H₂S adsorbed on AlN(101̄0) carrying a single OH on every top-layer Al and a single H on every top-layer N (adsorbed as the whole molecule, 1.08 per square nanometre) was studied in rev-vdW-DF2//r²SCAN+rVV10 (remark: not checked against measurements; the surface is metastable, as it has a lower form), where its ΔE_ads (negative means binding) equals -0.33 eV. Within optB88-vdW//r²SCAN+rVV10, an inhibitor layer of tris(dimethylamino)(methyl)silane (bound by SiMe(NMe2)3 → SiC5H15N2* + C2H6N*) on bare Mo(110) (1.54 nm² cell) (remark: r2SCAN+rVV10 missed its lab check on layers' densities and losses) is found to have a ΔE_rxn per added molecule, 0 → 0.7 nm⁻² of -3.37 eV, a ΔE_rxn per added molecule, 0.7 → 1.3 nm⁻² of -2.78 eV and a ΔE_rxn per added molecule, 1.3 → 2 nm⁻² of 2.64 eV. Sr-doped t-HfO₂ (P42/nmc, 6.25% cation substitution, 3.12% of O sites vacant for charge compensation, dopants filling successive cation planes normal to the polar-phase c axis) (variable-cell relaxation to zero stress, Hf₃₀Sr₂O₆₂ supercell) was studied in r²SCAN+rVV10 (remark: not checked against measurements; the tetragonal cell is distorted, and is tetragonal only on average), where its mean high-frequency relative permittivity equals 4.64. Within r²SCAN on HSE06 geometries, a Fe interstitial (Feᵢ) in baddeleyite-type hafnium oxide (charge 0, spin 1, about C1 symmetry, nucleus: O with 4 Hf at 2.16 to 2.32 Å and 1 Fe at 2.41 Å, 2.41 Å from the atom with the most spin) (remark: the sign means little, as η is near 1) is found to have an oxygen-17 quadrupole coupling constant (QCC) of 0.69 MHz. Within optB88-vdW//r²SCAN+rVV10, the reaction WF6 → WF5* + F* (with one of the surface's OH pulled off it and onto the W in the product's settled form, so that the unit has no bond to the surface) on Cu native-oxide surrogate, Cu₂O(100) with 5.6 bridging OH per square nanometer (1.43 nm² supercell) (remark: not checked against measurements; a product has no bond to the surface, and might desorb) is found to have a reaction energy from the separated reactants to the adsorbed products, with the surface annealed of -0.68 eV. the binding of Cl⁻ to [VO(H₂O)₅]²⁺ in aqueous solution to form [VOCl(H₂O)₄]⁺ and H₂O was studied in PBE0-D3(BJ)/SMD//B3LYP-D4 with no outer waters (remark: the same calculation in ωB97M-V/SMD missed its lab check; the method's mean absolute error on like measurements is 8.8 log units), where its binding constant expressed as log10 K at 25 °C equals 10.7. Within r²SCAN+rVV10, a surface O atom (bonded to H and Si, and to Hf of the adsorbate; level with the adsorbate-free surface's top heavy atom) beside intact adsorbed Hf(OiPr)4 on α-cristobalite SiO2(101) with 4.9 single silanols per nm² (coverage 0.61 per nm²) (remark: at best metastable, as a reacted form is lower) is found to have a length of the O–H bond of 0.97 Å, a length of the O–Si bond of 1.65 Å and a surface–adsorbate O–Hf bond length of 2.38 Å. Within r²SCAN, an Au atom occupying an In lattice site (Au_{In}) in zinc-blende indium phosphide (spin-polarized, total moment 2 μB at charge state 0 and 1 μB at charge state -1) (remark: the spin is unsure; such values missed their lab check) is found to have a free-to-bound emission linewidth at 0 K (electron capture in charge state 0) of 0.10 eV and a free-to-bound emission linewidth at 0 K (hole capture in charge state -1) of 0.10 eV. Rh(111) with adsorbed CH₃CHCHC was studied in r²SCAN+rVV10//rev-vdW-DF2 (remark: the same calculation in rev-vdW-DF2 missed its lab check; the slab's lower magnetic state isn't used), where its ΔE_form (ref. CH₄(g) and H₂(g)) equals 3.29 eV. the surface reaction SiHBr(a) → SiH(a) + Br(a) on the Si termination of hexagonal MoSi₂(101̄1) was studied in rev-vdW-DF2, where its silicon-bromine distance in the activated complex (bond being broken) equals 3.01 Å, its absolute value of the transition-state imaginary frequency, frozen slab equals 84 cm^-1, its transition-state net Bader charge of the adsorbate equals -0.38 e and its change in forward activation energy on including zero-point energy equals -0.02 eV. Within harmonic transition-state theory on rev-vdW-DF2, loss of one H atom from adsorbed CH₃C(CH₃)NCCH₃ to the surface, forming CH₃C(CH₂)NCCH₃* and H*, on Si-terminated CoSi₂(111) (remark: this method missed its lab check on barriers) is found to have a base-10 logarithm of the forward reaction rate constant in s⁻¹ at 200 °C of 5.2, a base-10 logarithm of the forward reaction rate constant in s⁻¹ at 300 °C of 6.5, a base-10 logarithm of the forward reaction rate constant in s⁻¹ at 400 °C of 7.4 and a log10(k_rev/s⁻¹) at 300 °C, per site at unit coverages of 6.3. Within r²SCAN, the Σ3 (110) twist grain boundary in CsCl-type IrAl (remark: not checked against measurements) is found to have a GB energy of 0.725 J/m² and an area-normalized excess volume of 0.15 Å. Within r²SCAN+rVV10, a wurtzite AlN(0001) thin-film capacitor with its top and bottom Al(111) electrodes shorted together (8 cation planes thick, fcc Al strained to fit the film, abrupt single-domain model, polarized from bottom to top, with one N moved from the film's outermost layer into the electrode at the bottom interface, one per 58 Å², neutral cell, planes counted from the interface that the polarization points away from) (remark: not checked against measurements; an electrode reconstructed) is found to have a mean cation Bader charge q_Bader in cation plane 1 of 2.17 e, a mean cation Bader charge q_Bader in cation plane 2 of 2.40 e, a mean cation Bader charge q_Bader in cation plane 3 of 2.40 e, a mean cation Bader charge q_Bader in cation plane 4 of 2.40 e, a mean cation Bader charge q_Bader in cation plane 5 of 2.40 e and a mean cation Bader charge q_Bader in cation plane 6 of 2.40 e. Within HSE06, a Co interstitial (Coᵢ) in alpha-alumina in R3̄c (μ_tot(q = +3) = 2 μB, μ_tot(q = +2) = 3 μB, q = +3 in a metastable atomic configuration) (remark: a lower electronic state was found; such values missed their lab check) is found to have a free-to-bound emission linewidth at 0 K (electron capture in charge state +3) of 0.85 eV. The reaction [C6H13S]* + HfCl4 → Cl* + [C6H13S]HfCl3* at a full inhibitor layer of hexanethiol (bound by HexSH → C6H13S* + ½ H2; 5.7 per nm²), less one molecule per cell, on bare Ru(0001) surface (1.57 nm² supercell) was studied in optB88-vdW//r²SCAN+rVV10 (remark: not checked against measurements), where its reaction energy from the separated reactants to the adsorbed products equals -0.73 eV and its E(separated products) − E(separated reactants) equals 2.36 eV. Within ωB97X-D3(BJ), gaseous Ga(OMe)2 (name: dimethoxogallium) is found to have a Hirshfeld charge of the gallium atom of 0.48 e, a net Hirshfeld charge per methoxo group of -0.24 e, a Hirshfeld spin population ρ_spin(Ga) of 0.69 and a spin population on each methoxido ligand from Hirshfeld analysis of 0.15.